Crystal  Symmetry  Case  Functional  Result
N₂TiW  P3m1  uniaxial [11̄00] strain of +1.6%, laterally clamped  GGA-PBEsol  mean distance to the nearest neighbour 1.950 Å; shortest distance from W to its first shell of neighbours 1.940 Å; longest distance from W to its first shell of neighbours 2.094 Å
CaIrPtSn₄Sr  Amm2  +1% biaxial strain parallel to (001), zero out-of-plane strain  r²SCAN  mean distance to the nearest neighbour 2.857 Å; shortest distance from Sr to its first shell of neighbours 3.136 Å; longest distance from Sr to its first shell of neighbours 3.641 Å
TaNO  C2/m  +2.25% shear strain between [100] and [010]  r²SCAN  mean distance to the nearest neighbour 1.946 Å; shortest distance from O to its first shell of neighbours 1.915 Å; longest distance from O to its first shell of neighbours 1.982 Å
Pb₃S₆SnZn₂  P3m1  using the Cd₂Pb₃SnS₆ cell parameters  GGA-PBEsol  mean distance to the nearest neighbour 2.689 Å; mean distance from the Zn site to its 6 nearest neighbours 2.724 Å
Ga5N2P2As  Imm2  +2% uniaxial strain along [010], other dimensions held  r²SCAN  mean distance to the nearest neighbour 2.201 Å; shortest distance from P to its first shell of neighbours 2.320 Å; longest distance from P to its first shell of neighbours 2.333 Å
AgB₂LiS₄  I4̄  under +3.38% shear between [110] and [001]  HSE  mean distance to the nearest neighbour 2.068 Å; shortest distance from Li to its first shell of neighbours 2.441 Å; longest distance from Li to its first shell of neighbours 2.465 Å
BaPt₂Si  Pmmn  using the BaCo₂Si cell parameters  r²SCAN  mean distance to the nearest neighbour 2.645 Å; mean distance from the Pt site to its 6 nearest neighbours 2.570 Å
ordered Mg₀.₅Zn₀.₂₅Hg₀.₂₅Se  Cm  uniaxial [100] strain of +2%, laterally clamped  HSE  mean distance to the nearest neighbour 2.553 Å; shortest distance from Se to its first shell of neighbours 2.498 Å; longest distance from Se to its first shell of neighbours 2.694 Å
MnFe2Si3  Cmmm  on the lattice of MnFe2Ge3  r²SCAN  mean distance to the nearest neighbour 2.494 Å; mean distance from the Si site to its 6 nearest neighbours 2.505 Å
Sr2CoWO6  Fm-3m  on the lattice of Ba2CoWO6  r²SCAN  mean distance to the nearest neighbour 2.142 Å; mean distance from the Sr site to its 12 nearest neighbours 2.861 Å
AgPd₂Sn  P4/mmm  using the Pd₂CuSn cell parameters  GGA-PBEsol  mean distance to the nearest neighbour 2.754 Å; mean distance from the Ag site to its 12 nearest neighbours 2.773 Å
Ti2SiGe  Pmmm  +3% shear strain between [001] and [100]  r²SCAN  mean distance to the nearest neighbour 2.622 Å; shortest distance from Si to its first shell of neighbours 2.622 Å; longest distance from Si to its first shell of neighbours 2.919 Å